DFT results

When Y2Co17H3 in R-3m is calculated with r2SCAN with spin–orbit coupling, the μ_orb of Y (spins ∥ c) is -0.019 μB and the orbital moment of Y for a-axis magnetisation is -0.018 μB.
When Fe2Pt3Zn in P4/mmm is calculated with r2SCAN with spin–orbit coupling, the μ_orb of Fe (spins ∥ c) is 0.069 μB and the orbital moment of Fe for a-axis magnetisation is 0.061 μB.
When CaMn2F6 in P4_2/mnm is calculated with r2SCAN with spin–orbit coupling, the μ_orb of Mn (spins ∥ c) is 0.002 μB and the orbital moment of Mn for a-axis magnetisation is 0.002 μB.
We ran r2SCAN with spin–orbit coupling on Sc2CoZn in P4/mmm and found that its μ_orb of Sc (spins ∥ c) is -0.006 μB.